Crystal	Space group	System	Method	Remark	Formation energy [eV]
TiSnS2Te2	P3m1	neutral Te-on-S antisite (next to 3 Sn), 24-atom cell, from the pure elements	PBE+D3(BJ)	-	0.75
ordered Sb2Se1.5Te1.5	Pm, no. 6	neutral Te-on-Se antisite defect (site 1 of 6), 40-atom cell, chemical potentials of the pure elements	PBE+D3(BJ)	-	0.25
MgCdTe2	R3m	neutral Mg-on-Cd antisite, 28-atom cell, from the pure elements	SevenNet-l3i5 (machine-learned potential)	-	-0.81
Si4C3Ge	P-4m2, no. 115	neutral Si monovacancy (next to 4 C), 32-atom cell, chemical potentials of the pure elements	PBEsol	doubtful	4.20
Pd6GeSi2	P31m, no. 157	neutral Pd monovacancy (11-fold site), 27-atom cell, chemical potentials of the pure elements	PET-MAD-S 1.6 (machine-learned potential)	-	1.44
tungstenite (WS2)	P6_3/mmc, no. 194	neutral S monovacancy, supercell of 24 atoms, under sulfur-rich conditions	LDA	doubtful: it includes the strain energy of another functional's geometry	3.88
Mo3Se2S4	-	neutral Se monovacancy in a sheet, 36-atom cell, chemical potentials of the pure elements	vdW-DF2	doubtful: it includes the strain energy of another functional's geometry	1.48
Ge2Si	Pm, no. 6	neutral interstitial O, supercell of 24 atoms, under silicon-rich conditions	MS2	doubtful: it includes the strain energy of another functional's geometry	-3.22
In3AsSb2	P3m1, no. 156	neutral Sb-on-As antisite defect, 24-atom cell, chemical potentials of the pure elements	PET-OMat-S (machine-learned potential)	-	0.16
ordered In0.4Al0.6As0.8Sb0.2	Cm, no. 8	neutral Al monovacancy (site 1 of 3), 30-atom cell, chemical potentials of the pure elements	PBE+D4	doubtful: it includes the strain energy of another functional's geometry	3.63
In3P2As	Imm2, no. 44	neutral As-on-P antisite defect, 30-atom cell, chemical potentials of the pure elements	r²SCAN	doubtful: it includes the strain energy of another functional's geometry	0.01
TaW3Se8	Pmm2, no. 25	neutral native W interstitial, 24-atom cell, chemical potentials of the pure elements	PET-OMAD-S (machine-learned potential)	doubtful: it includes the strain energy of another functional's geometry	2.84